Computed values

When Al on Ti's site next to a vacancy of O in rutile TiO2 (P42/mnm) (charge +2, spin 1/2, about C1 symmetry, nucleus: Ti with 6 O at 1.87 to 2.18 Å, 2.18 Å from the atom with the most spin) is calculated with PBEsol on HSE06 geometries, the ⁴⁷Ti Fermi contact term a_iso is 1.97 MHz, the titanium-47 axial hyperfine parameter b, defined by A∥ = a + 2b is -0.14 MHz, the ⁴⁷Ti QCC is -18.8 MHz and the ∫(ρ↑ − ρ↓) dV over the atom's Voronoi cell is -0.018 electrons.